Task: estimate the PBE+D3(BJ) result for a sheet of Mo4SSeTe6 (Pm) (2 layers).
Answer: cleavage energy 0.58 J m-2

Task: estimate the rev-vdW-DF2 result for a 2D form of ordered MoSe<sub>1.25</sub>S<sub>0.75</sub> (Cm) (2 monolayers).
Answer: cleavage energy 0.36 J m-2